Calculated properties

At the HSE06 level, a (100)-oriented surface of InCu4Au4 (I4/m, no. 87) (16.1 Å film) shows a calculated bandgap energy of 0.00 eV.
According to r2SCAN, La2Cu2Ga (P4/mbm) has a calculated bandgap energy of 0.00 eV.